At the r2SCAN+rVV10//rev-vdW-DF2 level, CH₃Cl on a NiSi(010) surface terminated by both Ni and Si atoms (indexed with b < a < c) (remark: the same calculation in rev-vdW-DF2 missed its lab check) shows an adsorption energy (negative values indicate binding) of -0.46 eV and a formation energy relative to CH₄(g), HCl(g) and H₂(g) of 0.49 eV.

According to r2SCAN+rVV10, SiH4 adsorbed on Si0.5Ge0.5(100)-(2×1), with one Cl on each dimer atom (coverage 0.82 per nm², intact) (remark: not checked against measurements; one random arrangement of the alloy) has an E_ads (negative for stable adsorption) of -0.14 eV.

According to RPBE-D3//r2SCAN+rVV10, H₂O on Si(100)(2×1) with a single NH₂ and a single H on each dimer, the NH₂ groups aligned on one side of the row (adsorbed as the whole molecule, 0.85 per square nanometre) (remark: not checked against measurements) has an E_ads (negative for stable adsorption) of -0.46 eV.

At the r2SCAN+rVV10 level, HI/H(1 ML, fcc)/Ru(0001) (adsorbed as the whole molecule, 0.99 per square nanometre) (remark: not checked against measurements) shows an E_ads (negative for stable adsorption) of -0.26 eV.

At the RPBE-D3//r2SCAN+rVV10 level, SiH2(NHtBu)2 adsorbed on bare α-quartz SiO2(0001), closed by siloxane bridges (adsorbed as the whole molecule, 0.70 per square nanometre) (remark: not checked against measurements) shows an E_ads (negative for stable adsorption) of -0.60 eV.

At the RPBE-D3//r2SCAN+rVV10 level, 1,2,4-triazole adsorbed on β-Si3N4(0001) with 6.0 NH2 and 6.0 NH per nm² (adsorbed as the whole molecule, 0.67 per square nanometre) (remark: not checked against measurements) shows an E_ads (negative for stable adsorption) of -0.70 eV.

At the rev-vdW-DF2 level, SiHCl3 adsorbed on TiN(111), with a full layer of O in the places of the next N (coverage 1.08 per nm², intact) (remark: not checked against measurements; an idealized termination) shows an E_ads (negative for stable adsorption) of -0.35 eV.

According to rev-vdW-DF2, MoO2Cl2 adsorbed on Mo(110), with half a layer of O in threefold hollows (2×1) (coverage 0.89 per nm², intact) (remark: not checked against measurements; partly dissociated, with a bond stretched by over 18%) has an E_ads (negative for stable adsorption) of -2.13 eV.

At the rev-vdW-DF2 level, SiH(NMe2)3 adsorbed on θ-TaN(0001), with a full layer of NH in the places of the next N (adsorbed as the whole molecule, 1.12 per square nanometre) (remark: not checked against measurements; an idealized termination) shows an E_ads (negative for stable adsorption) of -0.60 eV.

At the ωB97M-V//r2SCAN+rVV10 level, NH₃ on the fully Ge–H terminated Ge(110) surface (adsorbed as the whole molecule, 0.74 per square nanometre) (remark: not checked against measurements) shows an E_ads (negative for stable adsorption) of -0.18 eV.

According to r2SCAN+rVV10, Zr(NMe2)4 adsorbed on bare monoclinic HfO2(-111) (coverage 0.76 per nm², intact) (remark: not checked against measurements) has an E_ads (negative for stable adsorption) of -3.87 eV.

At the RPBE-D3//r2SCAN+rVV10 level, HF on the GaN(0001) surface with 3/4 ML OH and 1/4 ML H₂O on the top Ga atoms (adsorbed as the whole molecule, 0.95 per square nanometre) (remark: not checked against measurements; the slab has an unscreened polarization field; the surface is metastable, as it has a lower form) shows an E_ads (negative for stable adsorption) of -0.71 eV.

At the ωB97M-V//r2SCAN+rVV10 level, atomic F adsorbed on amorphous Al2O3 with 7.2 F per nm² (0.90 adsorbates per nm²) (remark: not checked against measurements; one small patch, and a learned potential made the glass; the surface is metastable, as it has a lower form; a bond of the surface opens) shows an E_ads (negative for stable adsorption) of -2.28 eV and an E(adsorbate/surface) − E(surface) − ½E(F₂) of -1.47 eV.

At the r2SCAN+rVV10//rev-vdW-DF2 level, cyclic surface species [C(CH₂CH₃)(SiCl₃)CHCHCHCH] on the Si termination of NiSi₂(111) (remark: the same calculation in rev-vdW-DF2 missed its lab check) shows an adsorption energy (negative values indicate binding) of -1.07 eV and a formation energy relative to CH₄(g), SiH₄(g), HCl(g) and H₂(g) of 4.40 eV.

According to vdW-DF2, HI adsorbed on bare NiAl(110) (coverage 1.08 per nm², intact) (remark: the same calculation in r2SCAN+rVV10 missed its lab check; at best metastable, as a reacted form is lower in r2SCAN+rVV10) has an E_ads (negative for stable adsorption) of -0.26 eV.

At the r2SCAN+rVV10 level, SiMe2(NMe2)2 adsorbed on bare rutile SnO2(110) (adsorbed as the whole molecule, 0.78 per square nanometre) (remark: not checked against measurements; depends on the slab's thickness; at best metastable, as a reacted form is lower in r2SCAN+rVV10) shows an E_ads (negative for stable adsorption) of -2.36 eV.

According to HSE06-D3//r2SCAN+rVV10, O3 adsorbed on hydroxylated anatase TiO2(001), with 4.7 terminal OH per nm² (coverage 0.78 per nm², intact) (remark: not checked against measurements; the real surface's reconstruction is left out) has an E_ads (negative for stable adsorption) of -0.20 eV.

According to r2SCAN+rVV10//rev-vdW-DF2, cyclo[C(CH₂CH₃)CH₂CH₂CH₂CH]* on Ru/Si-terminated CsCl-type RuSi(110) (remark: the same calculation in rev-vdW-DF2 missed its lab check) has an adsorption energy (negative values indicate binding) of -1.03 eV and an energy of formation from CH₄(g) and H₂(g) of 5.62 eV.

At the rev-vdW-DF2//r2SCAN+rVV10 level, HfCl₄ on the unpassivated (111) face of bixbyite-phase Y₂O₃ (adsorbed as the whole molecule, 0.52 per square nanometre) (remark: not checked against measurements; at best metastable, as a reacted form is lower in r2SCAN+rVV10) shows an E_ads (negative for stable adsorption) of -3.41 eV.

At the ωB97M-V//r2SCAN+rVV10 level, SiCl₄ on the pristine SrO-terminated (001) surface of tetragonal SrTiO₃ (adsorbed as the whole molecule, 0.83 per square nanometre) (remark: not checked against measurements; the real surface's reconstruction is left out; a bond of the surface opens) shows an E_ads (negative for stable adsorption) of -3.44 eV.

At the optB88-vdW//rev-vdW-DF2 level, CH3NH2 adsorbed on Si-terminated TaSi2(10-12) (remark: the same calculation in rev-vdW-DF2 missed its lab check) shows an adsorption energy (negative values indicate binding) of -1.04 eV and a formation energy relative to CH₄(g), NH₃(g) and H₂(g) of -0.02 eV.

According to optB88-vdW//rev-vdW-DF2, CH₃I on the mixed cobalt/silicon-terminated CoSi (100) surface (remark: the same calculation in rev-vdW-DF2 missed its lab check) has an adsorption energy (negative values indicate binding) of -1.05 eV and a formation energy relative to CH₄(g), HI(g) and H₂(g) of -0.42 eV.

According to rev-vdW-DF2, SiHCl₃ adsorbed on RhSi(011) (MnP type, b < a < c setting) with Si termination (remark: this method missed its lab check) has an adsorption energy (negative values indicate binding) of -0.49 eV and a formation energy relative to HCl(g), SiH₄(g) and H₂(g) of -2.91 eV.

At the rev-vdW-DF2//r2SCAN+rVV10 level, EtCOOH adsorbed on 4H-SiC(0001), with one OH on each top Si atom (adsorbed as the whole molecule, 1.02 per square nanometre) (remark: not checked against measurements; an idealized termination) shows an E_ads (negative for stable adsorption) of -0.60 eV.